Calculated properties

Mg3DyY2ZnSi2 (space group Amm2, orthorhombic); PBEsol; mean bond length at the Dy site for 15-fold coordination 3.327 Å